Calculated properties

| Crystal | Symmetry | Case | Functional | Remark | Result |
|---|---|---|---|---|---|
| clean ruthenium (0001) surface | - | ordered monolayer of the carboxylic acid C12H22O2 (R-COOH → RCOO* + ½ H2, R = undec-10-enyl), molecular coverage 4.54 nm⁻², 2 per periodic cell | BEEF-vdW on rev-vdW-DF2 geometries | this kind of calculation missed its lab check; such changes were mostly too negative | change in work function after coating (Δφ) -1.25 eV |
| Nb2N | P-31m | interstitial C, most stable site, C takes a site of N and pushes that atom out, C next to 6 Nb, host N displaced off the lattice sites | r2SCAN | rough, from a coarse k-mesh | V<sub>rel</sub> 4.1 Å³ |
| 4H-SiC | P6<sub>3</sub>mc | Ga<sub>Si</sub>–O<sub>C</sub>, 4H polytype, charge 0, spin 1/2, on the hexagonal site of Si and the quasi-cubic site of C, about C1 symmetry, nucleus: Ga with 3 C at 1.96 Å and 1 O at 2.15 Å, part of the defect, 3.37 Å from the atom with the most spin | DD-PBE0 on HSE06 geometries | - | C<sub>Q</sub>(⁶⁹Ga) 83.6 MHz; N↑ − N↓ in the atom's Voronoi cell 0.037 electrons |
| amorphous In-Ga-Zn oxide (In:Ga:Zn = 3:1:1) | - | nearest metal to an H on metal at an O vacancy holding two H (charge 0) | LAK on r2SCAN geometries | such values missed their lab check, which had only other elements; a learned potential made the glass; some sites aren't minima in HSE06 | ¹¹⁵In C_Q magnitude (mean of 6 In sites) 247 MHz; minimum magnitude of the ¹¹⁵In quadrupolar coupling constant C_Q over 6 In sites 124 MHz; maximum magnitude of the ¹¹⁵In quadrupolar coupling constant C_Q over 6 In sites 363 MHz; 1σ scatter of absolute ¹¹⁵In C_Q values over 6 sites occupied by In 95 MHz |
| polar o-phase (Pca21) HfO<sub>2</sub> (100) film with 6 layers of metal ions and vacuum on both sides | - | c-axis polarization, clean 1×2 cell, 2 substitutional Gd on Hf and 1 O vacancy per 51 Å² cell, dopants at mid-thickness | r2SCAN+rVV10 | not checked against measurements; the doped film is only metastable | dopant-induced mean bond-vector change of cation layer 1 (counted from each surface and averaged over both faces) 0.17 Å; dopant-induced mean bond-vector change of cation layer 2 (counted from each surface and averaged over both faces) 0.21 Å; dopant-induced mean bond-vector change of cation layer 3 (counted from each surface and averaged over both faces) 0.23 Å |
| a-InGaO (In:Ga = 2:1) | - | In atom (bonded to 6 O; 3.88 Å from the defect) at an O vacancy (charge 0; the missing O was bonded to 1 In and 2 Ga; nearest metals Ga at 1.5 Å, In at 2.1 Å, Ga at 2.1 Å, In at 3.0 Å and In at 3.5 Å) | r2SCAN | not checked against measurements; a learned potential made the glass; with the core hole its sign may differ | initial-state ΔBE(In 1s) vs. the In mean in the defect-free film 0.23 eV; initial-state chemical shift of the In 1s XPS binding energy from the same atom's defect-free value 0.06 eV |
| C | Fd-3m | Al<sub>C</sub>–O<sub>C</sub>, charge 0, spin 1/2, about Cs symmetry, nucleus: C with 4 C at 1.53 to 1.54 Å, 3.7 Å from the atom with the most spin, mean of 2 alike | r2SCAN on HSE06 geometries | - | N↑ − N↓ in the atom's Voronoi cell 0.011 electrons |
| amorphous In-Ga-Zn oxide (In:Ga:Zn = 3:1:2) | - | hydroxyl's O at interstitial H (charge +1) | LAK with a full core hole on r2SCAN geometries | such values missed their lab check; a learned potential made the glass; some sites aren't minima in HSE06; some sites include a lasting rearrangement of the glass | normalized first moment of the O K-edge XAS (528 to 548 eV, 1 eV broadening, aligned to the measured ZnO peak), averaged across the 9 sites with bonds to 2 In and 1 Zn 539.33 eV; spectral center of mass of the oxygen K-edge XAS within 528–548 eV, after 1 eV broadening and alignment to the measured ZnO peak, mean over the 6 oxygen sites 3-fold coordinated by indium 539.10 eV; chemical shift of the O K-edge NEXAFS onset from the same atom's defect-free value, mean across 29 sites 2.04 eV; defect-induced shift of the O K-edge XAS onset for the same atom (lowest of 29 sites) 0.94 eV; O K-edge XANES onset shift vs. the same atom without the defect (max of 29 sites) 3.10 eV; standard deviation (1σ) of the O K-edge absorption onset shift over 29 sites 0.44 eV |
| a-InGaZnO<sub>4</sub> (low density, 5.24 g/cc) | - | O atom (bonded to 1 In, 1 Ga and 1 Zn; 3.12 Å from the defect) at an O vacancy with one H 3.7 Å away (charge -1; as H on metal; the missing O was bonded to 1 In and 2 Zn; the metals nearest to the vacant site are In at 1.7 Å, Zn at 1.8 Å, Zn at 1.9 Å, Zn at 2.5 Å and Zn at 3.2 Å) | r2SCAN | such values missed their lab check; a learned potential made the glass; metals trap two of the electrons, and in HSE06 such forms are almost never as stable as charge +1 | electric quadrupole coupling constant C_Q of the O-17 nucleus 4.70 MHz; η<sub>Q</sub> 0.20 |
| ceria (CeO2) | Fm-3m | interstitial Pt | HSE06 | a lower state may be missing; spin-orbit coupling matters here, and is left out; less sure for a partly filled d or f shell; r2SCAN misplaces the host's 4f levels; the host's gap may be too narrow; this method missed its lab check | trap level E<sub>t</sub> − E<sub>v</sub> (4+/2+) 1.83 eV; trap depth E<sub>c</sub> − E<sub>t</sub> (4+/2+) 1.79 eV |
| α-cristobalite SiO<sub>2</sub>(101) with a single-silanol surface concentration of 4.9 × 10¹⁴ cm⁻² | - | reaction O-SiH3* + HCOOH → O-SiH2(O2CH)* + H2 (co-reactant's ligand exchange; following O-H* + SiH3(NiPr2) → O-SiH3* + HNiPr2; the grafted Si is bonded to one O of the surface), computational cell spanning 1.63 nm^2 | rev-vdW-DF2//r2SCAN+rVV10 | not checked against measurements | adsorption energy prior to reaction (negative values indicate binding) -0.73 eV; net energy change from isolated reactants to isolated products -0.83 eV; E<sub>rxn</sub> at the preferred site among those considered (non-interacting reactants to non-interacting products) -1.20 eV; reaction energy from isolated reactants to adsorbed products (before desorption) -0.87 eV; desorption energy E<sub>des</sub> of the gaseous product 0.03 eV |
| gaseous Ge(GeH3)Cl3 | - | name: trichloro(germyl)germane | binary-encounter-Bethe (BEB) theory on G0W0 levels//ωB97X-D3(BJ) | not checked against measurements | electron energy at which the ionization cross section peaks 64 eV |
| amorphous In-Ga oxide (In:Ga = 1:1) | - | In atom (bonded to 6 O at 2.05 to 2.57 Å), defect-free, quenched sample 8 | LAK on r2SCAN geometries | such values missed their lab check, which had only other elements; a learned potential made the glass | QCC C_Q for In-115 283 MHz |
| tetragonal (P4mm) PbTiO<sub>3</sub>(001) sandwiched between short-circuited Rh(001) electrodes | - | 16 cation planes thick, ending in TiO2 below and PbO above, fcc Rh strained to fit the film, abrupt single-domain model, polarized away from the top interface, planes counted from the interface that the polarization points away from | r2SCAN+rVV10 | not checked against measurements | electronic density of states D(E<sub>F</sub>) in cation layer 1 0.18 per eV per cation; electronic density of states D(E<sub>F</sub>) in cation layer 2 0.052 per eV per cation; electronic density of states D(E<sub>F</sub>) in cation layer 3 0.011 per eV per cation; electronic density of states D(E<sub>F</sub>) in cation layer 4 0.0028 per eV per cation; electronic density of states D(E<sub>F</sub>) in cation layer 5 0.00078 per eV per cation; electronic density of states D(E<sub>F</sub>) in cation layer 6 0.00021 per eV per cation |
| cubic Y2O3 | Ia-3 | Zn on Y's site next to a vacancy of Y, in the lowest form on its migration path | r2SCAN | the pair may not be bound; a rival form or path lies close; not checked against measurements | lowest eigenvalue of the elastic dipole tensor in charge state -4, with the Fermi level at the VBM (positive for lattice expansion) 6.5 eV; second-largest principal value of the elastic dipole tensor P<sub>ij</sub> at q = -4 with the Fermi level at the valence band edge (positive sign for expansion) 10.4 eV; maximum eigenvalue of the elastic dipole tensor P<sub>ij</sub> for q = -4 and E<sub>F</sub> = E<sub>VBM</sub> (positive = expansive) 18.2 eV |
| a-InZnO (In:Zn = 1:3) | - | O atom (bonded to 4 Zn at 1.93 to 2.01 Å), defect-free, melt-quenched sample 5 | LAK on r2SCAN geometries | such values missed their lab check; a learned potential made the glass | electric quadrupole coupling constant C_Q of the O-17 nucleus -1.08 MHz |